Q: What does DFT (r2SCAN) give for NaNp₂F₉ (Pnma)?
A: The elastic constant (C44) is 27.4 GPa, the elastic constant (C55) is 46.1 GPa and the elastic constant (C66) is 13.4 GPa.

Task: estimate the DFT (r2SCAN) result for Mn2Ni4Zn2C (I4/mmm).
Answer: net magnetic moment 0.00 μB per atom

Q: What does DFT (r2SCAN) give for HfNi₂Si₃ (I4/mmm)?
A: The mean interband ε2 from 800 to 2500 nm is 23.

Q: What does r2SCAN with spin–orbit coupling give for PbPdUO6 (P-31c)?
A: The valence spin splitting is 0.00 meV, the valence spin splitting coefficient α is 0.00 eV Å, the conduction spin splitting is 0.00 meV and the conduction spin splitting coefficient α is 0.00 eV Å.

Task: estimate the DFT (r2SCAN) result for Y2NiPd (P21/m).
Answer: colour CIELAB (L*) 78, colour CIELAB (a*) -2, colour CIELAB (b*) 6 and colour CIELAB (C*) 6

Task: estimate the r2SCAN+rVV10 result for Tl₃SrGa₃I₈ (R3̄m).
Answer: volume 40.4 Å³ per atom

Q: What does DFT (r2SCAN) give for ZrRh₂In₂ (P3̄m1)?
A: The resistivity times mean free path along worst axis is 15.0 ×10⁻¹⁶ Ω m².

Q: What does hybrid DFT (HSE06) give for FeIF3 (P21/c)?
A: The calculated band gap is 2.03 eV.

Q: What does DFT (r2SCAN) give for Sr₂CeCu₂S₅ (C2/m)?
A: The quadrupole coupling size (Cu) is 9.24 MHz and the highest NQR line (Cu) is 4.65 MHz.

Q: What does DFT (r2SCAN) give for ordered SrZn₂Ga₀.₅Al₁.₅ (P4̄m2)?
A: The nearest neighbours (Zn–Al) is 2.59 Å, the nearest neighbours (Zn–Ga) is 2.63 Å and the nearest neighbours (Sr–Zn) is 3.31 Å.

Task: estimate the r2SCAN+rVV10 shifted to the HSE06 gap result for NaLiHfCl₆ (P3̄1c).
Answer: refractive index at 589 nm (across c) 1.82 and refractive index at 589 nm (along c) 1.81

Task: estimate the r2SCAN+U result for MnGeF₄ (Pmn2₁).
Answer: electrons per atom (filled shells, Mn 3d) 5.1, band centre from the valence band top (filled shells, Mn 3d) -2.06 eV, electrons per atom (filled shells, Ge 4s) 1.7, band centre from the valence band top (filled shells, Ge 4s) -3.74 eV, electrons per atom (filled shells, Ge 4p) 1.0 and band centre from the valence band top (filled shells, Ge 4p) -3.63 eV

Task: estimate the DFT (r2SCAN) result for Lu₃Co₁₁B₄ (P6/mmm).
Answer: volume 11.5 Å³ per atom

Task: estimate the DFT (r2SCAN) result for Na3Ce2TiS6 (C2/m).
Answer: mean electron effective mass 3.80 electron masses

Q: What does r2SCAN+rVV10 give for C₁₁H₁₃ClN₂O (P1̄)?
A: The calculated band gap is 3.25 eV.

Task: estimate the DFT (r2SCAN) result for Pd₆SnTe₂ (I4mm).
Answer: permittivity at 633 nm (ε1) -9.8 and permittivity at 633 nm (ε2) 20

Q: What does DFT (r2SCAN) give for Mg₄Au₃Bi (R3̄m)?
A: The elastic constant (C11) is 119 GPa, the elastic constant (C12) is 56.6 GPa, the elastic constant (C13) is 41.0 GPa, the elastic constant (C33) is 79.8 GPa, the elastic constant (C44) is 14.6 GPa and the elastic constant (C14) is -11.9 GPa.

Task: estimate the DFT (r2SCAN) result for Fe₃Ni₄Al (I4/mmm).
Answer: permittivity at 633 nm (ε1) -0.81 and permittivity at 633 nm (ε2) 25

Task: estimate the DFT (r2SCAN) result for Co₂RhIr (P4mm).
Answer: sizes of spin moments (with spin-orbit coupling, Co) 2.07 μB, sizes of spin moments (with spin-orbit coupling, Rh) 0.46 μB and sizes of spin moments (with spin-orbit coupling, Ir) 0.35 μB

Q: What does DFT (r2SCAN) give for Ni₂Te₃ (R3̄c)?
A: The nearest neighbours (Ni–Te) is 2.58 Å.

Q: What does DFT (r2SCAN) give for HfMnSi (Pnma)?
A: The field gradient Vzz (Hf) is 6.50 ×10²¹ V/m², the field gradient's asymmetry (Hf) is 0.16, the quadrupole coupling size (Hf) is 530 MHz, the highest NQR line (Hf) is 113 MHz, the field gradient Vzz (Mn) is 1.54 ×10²¹ V/m² and the field gradient's asymmetry (Mn) is 0.97.

Q: What does hybrid DFT (HSE06) give for Li₂Pb₃Cl₈ (C2/m)?
A: The calculated least direct gap is 4.33 eV, the calculated band gap with spin-orbit coupling is 3.81 eV and the calculated least direct gap with spin-orbit coupling is 3.81 eV.

Task: estimate the r2SCAN+rVV10 result for C₁₂H₁₀Br₂CdN₄S₂ (C2/c).
Answer: formation energy -0.09 eV per atom

Q: What does DFT (r2SCAN) give for VW (Cmmm)?
A: The formation energy is -0.07 eV per atom.